DFT results

Task: estimate the SevenNet-0 (machine-learned potential) result for Sr3HfTi2O9 (P4/mmm, No. 123).
Answer: softest optical mode frequency at q = 0 (negative if unstable) -195.6 cm^-1

Task: estimate the MACE-MPA-0+D3(BJ) (machine-learned potential) result for ordered HfS0.5Se1.5 (P3m1, No. 156) (-1.5% biaxial strain in the (0001) plane, other dimensions held).
Answer: softest optical mode frequency at q = 0 (negative if unstable) 25.17 cm^-1

Q: What does DFT (PBE) give for Zn3S2Se (P3m1, No. 156) (-1.2% biaxial strain in the (11-20) plane)?
A: The softest optical mode frequency at q = 0 (negative if unstable) is 51.98 cm^-1, the relative permittivity εr (electronic contribution, averaged over directions) is 6.370 and the static refractive index n(0) averaged over directions is 2.524.

Task: estimate the r2SCAN meta-GGA result for InAlP2 (P-4m2).
Answer: softest optical mode frequency at q = 0 (negative if unstable) 107.5 cm^-1

Q: What does MEAM (force field) give for TiCo (Pm-3m, No. 221) (-3% biaxial strain in the (001) plane) (remark: not the ground state)?
A: The softest optical mode frequency at q = 0 (negative if unstable) is 294.0 cm^-1.

Q: What does PET-OMat-S (machine-learned potential) give for wurtzite InP (P63mc) (+4.5% shear strain between [11-20] and [1-100])?
A: The softest optical mode frequency at q = 0 (negative if unstable) is 52.26 cm^-1.

Task: estimate the DFT-LDA result for HfGeO4 (Cmmm).
Answer: softest optical mode frequency at q = 0 (negative if unstable) 128.4 cm^-1, relative permittivity εr (electronic contribution, averaged over directions) 4.642 and static refractive index n(0) averaged over directions 2.155

Task: estimate the GFN1-xTB (tight binding) result for WS3 (Pm-3m).
Answer: softest optical mode frequency at q = 0 (negative if unstable) 98.31 cm^-1